Simulation summary

| formula | symmetry | case | functional | remark | result | experiment |
|---|---|---|---|---|---|---|
| MoGe3 | Pm-3n | - | PET-OMat-S (machine-learned potential) | - | formation energy per atom 0.25 eV/atom | - |
| Sn₂ZnSe₃ | P-3m1, #164 | - | SCAN | doubtful | DOS within ~0.2 eV of E_F 0.048 states/eV per atom | - |
| GaAlN₂ | Cm, #8 | +2% biaxial strain parallel to (010) | DFT (PBEsol) | - | computed minimum direct band gap 2.396 eV | - |
| Ba₂CuTlO₅ | P4/mmm, #123 | +3% biaxial strain parallel to (001) | DFT (PBE) | doubtful | DOS within ~0.2 eV of E_F 0.742 states/eV per atom | - |
| YSi₂NbO₈ | I-4, #82 | (100) biaxial strain, ε_∥ = +1.5%, ε_⊥ = 0 | DFT (PBE) | doubtful: the k-points may have missed a band edge, or a crossing of bands | m_e* 4.53 m_e | - |
| MoNbSe₄ | P-6m2, #187 | pressure: 2 GPa | GFN1-xTB (tight binding) | - | volume per atom 18.1 A^3/atom | - |
| Cu₂NiTi₃S₈ | R-3m, #166 | -1.6% biaxial strain parallel to (0001) | DFT (PBE) | - | volume per atom 17.3 A^3/atom | - |
| PtCoPd₆ | R-3m, #166 | - | EAM (force field) | without LO-TO splitting | ω_max(Γ) 195 1/cm | - |
| TaW₆Mo | P2/m, #10 | - | DFT (PBEsol) | - | volume per atom 15.9 A^3/atom | - |
| GeSiCSn | R3m | - | r²SCAN+rVV10 | - | DOS within ~0.2 eV of E_F 0.336 states/eV per atom; Fermi velocity averaged over the Fermi surface 8.723 10⁵ m/s | - |
| TaNbN₂ | C2/m, #12 | pressure: 6 GPa | DFT (r2SCAN) | - | computed E_g 0.00 eV | - |
| Ga3Al2InN3P3 | P31m | - | PET-MAD-S 1.6 (machine-learned potential) | - | volume per atom 15.8 A^3/atom | - |
| BaEuSi₄ | P-3m1, #164 | - | PET-OMat-S (machine-learned potential) | - | lowest ω_opt(Γ) (< 0 if imaginary) 80.39 1/cm | - |
| CsSe2O6 | Fd-3m | - | DFT (r2SCAN) | - | formation energy per atom -0.73 eV/atom | - |
| CsRbVF₇ | Pmmn, #59 | - | PBE+U | - | net magnetic moment μ 0.00 Bohr magnetons per atom | - |
| SnSiGe₂ | R3m, #160 | +3% biaxial strain parallel to (0001) | DFT (PBEsol) | - | DOS within ~0.2 eV of E_F 0.067 states/eV per atom; total energy per atom referenced to zero strain 18.62 meV/atom; half-trace of the in-plane stress tensor (compression negative) 3.778 GPa | - |
| TiO2 | P42/mnm | on the lattice of GeO2 | GLLB-SC | - | computed minimum direct band gap 4.049 eV | unstrained TiO2 (rutile, P42/mnm): smallest direct gap = 3.2 eV |
| PtPdS4 | P2/m | - | DFT-LDA | - | DOS within ~0.2 eV of E_F 0.232 states/eV per atom | - |
| Na4CrF7 | F-43m | - | PBE+U | - | volume per atom 17.3 A^3/atom | - |
| YNbCoAu | Amm2, #38 | - | SevenNet-l3i5 (machine-learned potential) | - | volume per atom 19.1 A^3/atom | - |
| Ag₂SeBr₆ | Fm-3m, #225 | - | DFT (PBE) | - | formation energy per atom -0.07 eV/atom | - |
| YSc2InN4 | I-4m2 | - | DFT (PBEsol) | - | bulk modulus B_0 188 GPa | - |
| TiSn2S6 | - | sheet, +1.5% biaxial strain in its plane | HSE03 | - | E_vac − E_CBM 5.68 eV | - |
| bismuth sulfide | Pnma, #62 | under uniaxial strain of -1% in the [010] direction | PBE+D3(BJ) | - | maximum first-shell bond length around bismuth 3.214 Å; strain averaged over the two transverse directions 0.317 % | - |